DFT results

LiScS2 (space group R-3m) was studied in strained cells' levels (r2SCAN, without spin-orbit coupling), where its electron DP constant equals 3.4 eV. Within strained cells' levels (r2SCAN, without spin-orbit coupling), ZnGaPS (space group R3m) (temperature: 600, bands: hse06, carriers: electrons, doping: 19) is found to have an electron DP constant of 3.0 eV. CdV2O6 (space group Pbcn) was studied in strained cells' levels (r2SCAN, without spin-orbit coupling), where its electron DP constant equals 0.7 eV. CdAlSbS (space group R3m) was studied in strained cells' levels (r2SCAN, without spin-orbit coupling), where its electron DP constant equals 2.7 eV. Ag2InGaSe4 (space group I-4) was studied in strained cells' levels (r2SCAN, without spin-orbit coupling), where its electron DP constant equals 4.6 eV. Within strained cells' levels (r2SCAN, without spin-orbit coupling), Ag2MgSiTe4 (space group I-4) (temperature: 600, bands: hse06, carriers: electrons, doping: 19) is found to have an electron DP constant of 3.6 eV. Within strained cells' levels (r2SCAN, without spin-orbit coupling), Cu2Al2TeSe3 (space group C2) is found to have an electron DP constant of 4.8 eV. ScInTe3 (space group R3m) (temperature: 600, bands: hse06, carriers: electrons, doping: 19) was studied in strained cells' levels (r2SCAN, without spin-orbit coupling), where its electron DP constant equals 1.0 eV. Ag2ZnSiTe4 (space group I-42m) was studied in strained cells' levels (r2SCAN, without spin-orbit coupling), where its electron DP constant equals 5.0 eV. Mg2CdO3 (space group P-3m1) was studied in strained cells' levels (r2SCAN, without spin-orbit coupling), where its electron DP constant equals 4.1 eV. Within strained cells' levels (r2SCAN, without spin-orbit coupling), Bi2Mg4O9 (space group P-3c1) is found to have an electron DP constant of 3.1 eV. Mg2Cd3TeS4 (space group I-4m2) was studied in strained cells' levels (r2SCAN, without spin-orbit coupling), where its electron DP constant equals 3.2 eV. CaAg2GeS4 (space group P-42m) was studied in strained cells' levels (r2SCAN, without spin-orbit coupling), where its electron DP constant equals 3.0 eV. perovskite lanthanum tungsten nitride was studied in strained cells' levels (r2SCAN, without spin-orbit coupling), where its electron DP constant equals 5.2 eV. AgCd2AlS4 (space group Pmn2_1) (temperature: 600, bands: hse06, carriers: electrons, doping: 19) was studied in strained cells' levels (r2SCAN, without spin-orbit coupling), where its electron DP constant equals 4.4 eV. Within strained cells' levels (r2SCAN, without spin-orbit coupling), chalcopyrite LiGaTe2 (space group I-42d) is found to have an electron DP constant of 1.0 eV.